DFT results

Formula & Symmetry & Functional & Formation energy [eV/atom] \\
\hline
Ni2TiAl & P63/mmc & DFT-r2SCAN & -0.56 \\
Ti$_2$AlC MAX phase & P6$_3$/mmc, no. 194 & DFT-r2SCAN & -0.79 \\
TaReO$_6$ & R3, no. 146 & DFT-r2SCAN & -2.26 \\
Cu$_2$Al$_2$HTe$_4$ & P1, no. 1 & DFT-r2SCAN & -0.22 \\
Ti$_2$W$_4$Al$_2$C$_5$ & R3m, no. 160 & DFT-r2SCAN & -0.41 \\
CrOF & Pmmn & r2SCAN+U+rVV10 & -2.64 \\
Th$_{27}$As$_2$O$_{51}$ & I$\bar{4}$m2, no. 119 & DFT-r2SCAN & -3.98 \\
zinc hexathiohypodiphosphate & C2/m, no. 12 & optB86b-vdW & -0.45 \\
Ta$_2$NbC$_3$ & P6$_3$/mmc, no. 194 & DFT-r2SCAN & -0.62 \\
Ti$_2$NiPt$_5$ & Pmm2, no. 25 & DFT-r2SCAN & -0.83 \\
LaNi$_2$P$_2$ & I4/mmm, no. 139 & DFT-r2SCAN & -1.06 \\
BaSc$_6$Sb$_4$ & I4/mmm, no. 139 & DFT-PBE & -0.76 \\